r2SCAN with HSE06 band edges + a hydrogenic model with r2SCAN's band mass run on CuAu-ordered GaAlAs2, S substituting for As (S_As), ordered alloy (remark: this method missed its lab check) finished: transition level above valence band (+1/0) = 1.83 eV, transition level below conduction band (+1/0) = 0.02 eV
rev-vdW-DF2 run on CH3NC* → CH2NC* + H* on Co/Si-terminated CoSi(100) (remark: this method missed its lab check) finished: activation barrier from the adsorbed reactant = 1.05 eV
ωB97X-D3(BJ) run on gas-phase protolysis Ir(acac)(CO)2 + HI → IrI(CO)2 + Hacac, Hacac: acetylacetone (enol), acac: acetylacetonate finished: Ir-I distance (new bond in the first product) = 2.52 Å, Ir-I Mayer bond order (new bond in the first product) = 1.04, Hirshfeld charge on the Ir in the first product = 0.05 e, H-O distance (new bond in the second product) = 1.01 Å, H-O Mayer bond order (new bond in the second product) = 0.86
ωB97M-V/C-PCM//B3LYP-D4 run on Si–O bond cleavage in Si(OH)3-OSn(OH)3 (tin silicate cluster model) by HF2⁻ in aqueous solution, 3 added explicit waters, c(etchant) = 1 mol/L, associative path instead of the lowest path located (remark: this method missed its lab check; the metal has fewer neighbors than in many solids, so may react far more easily than its film; the metal may hold too few waters; forms with a further bridge, which can be much lower, were left out) finished: Gibbs energy barrier at 25 °C (largest rise from the reactants or any minimum reached first) = 52.5 kJ/mol
r2SCAN meta-GGA run on α-quartz SiO2, Mg substituting for Si next to Mg substituting for Si (Mg_Si–Mg_Si), charge -2, atom: O with 1 O at 1.50 Å and 2 Mg at 1.99 to 2.03 Å, 1.7 Å from the defect finished: Bader charge of O (ground state) = -0.74 e, change in the Bader charge of O (from the perfect crystal) = 0.88 e
r2SCAN+rVV10 run on Ce-substituted ZrO2 with the tetragonal P42/nmc structure and an Ce cation fraction of 6.25%, lattice-matched to the polar phase's (001) plane under -3% biaxial strain, own minimum-energy orientation, cation disorder from a single Zr30Ce2O64 SQS (remark: this method missed its lab check) finished: energy relative to the polar Pca21 film = -22.4 meV per formula unit
PBEsol ΔSCF on r2SCAN+rVV10 geometries run on Ir(111), with a quarter layer of O in fcc hollows (2×2), surface Ir atom (bonded to 9 Ir, and to O of the adsorbate; 1.2 Å below the adsorbate-free surface's top heavy atom; one of 2 alike) beside reacted EtCOOH (split into C3H5O (on Ir and O) and OH (on Ir)), coverage 0.98 per nm² (remark: its lab check passed, but had no case like this; other products may be lower) finished: core-level Ir 4f7/2 binding energy (from the Fermi level, calibrated to one measured line) = 60.77 eV, core-level Ir 4f7/2 binding-energy shift (relative to the substrate's own line) = -0.04 eV
HSE06 ΔSCF on r2SCAN+rVV10 geometries run on H/Si(100)-(2×1) (1 ML, one H per dimer atom), N atom (in C6H18N3Sn; bonded to 2 C and Sn; one of 3 alike) of the adsorbed product of the step Si-H* + Sn(NMe2)4 → Si-Sn(NMe2)3* + HNMe2, surface coverage 0.85 nm⁻² (remark: its lab check passed, but had no case like this; the product may have lower forms) finished: core-level N 1s binding energy (from the vacuum level of the adsorbate-free surface, calibrated to one measured line) = 402.09 eV
DFT (PBEsol) run on hcp Ru in P6_3/mmc, Zr–vacancy pair moving on the Ru sublattice, path: the lowest for long-range travel (remark: a rival form or path lies close; this method missed its lab check) finished: lowest principal value of the saddle's elastic dipole less the ground state's orientation average (positive if it expands the crystal) = -0.3 eV, middle principal value of the saddle's elastic dipole less the ground state's orientation average (positive if it expands the crystal) = 7.0 eV, highest principal value of the saddle's elastic dipole less the ground state's orientation average (positive if it expands the crystal) = 11.7 eV
B2GP-PLYP-D3(BJ)//ωB97X-D3(BJ) run on the gas-phase ion-pair formation e⁻ + TiCpF3 → TiCpF2⁺ + F⁻ + e⁻ (remark: not checked against measurements) finished: thermochemical threshold energy at 0 K = 9.65 eV
LAK on r2SCAN geometries run on amorphous In-Ga-Zn-O (In:Ga:Zn = 2:1:1), O atom (bonded to 3 In; 3.33 Å from the defect) at an O vacancy (charge +2; the missing O was bonded to 2 In and 1 Zn; nearest metals In at 2.5 Å, In at 2.5 Å, Zn at 2.6 Å, Ga at 2.7 Å and Ga at 3.4 Å) (remark: such values missed their lab check; a learned potential made the glass) finished: quadrupole coupling C_Q of ¹⁷O = 5.27 MHz
harmonic transition-state theory on optB88-vdW//rev-vdW-DF2 run on reaction of adsorbed RhCl with adsorbed H to give adsorbed Rh and adsorbed HCl on the (211) surface of rhodium (remark: the same calculation in rev-vdW-DF2 missed its lab check on barriers; freeing the products takes more than this barrier; only an estimate, as no saddle converged; a reactant or product has no intact minimum) finished: log10 of the forward rate constant in s⁻¹ (200 °C, per site at unit coverages) = -5.4, log10 of the forward rate constant in s⁻¹ (300 °C, per site at unit coverages) = -2.0, log10 of the forward rate constant in s⁻¹ (400 °C, per site at unit coverages) = 0.4